Simulation summary

V3B2 (P4/mbm), ε_biax = +1.6% in the (001) plane, all other strains zero
functional: LDA
mean density of states in a window of roughly ±0.2 eV centred on E_F: 0.404 states/eV per atom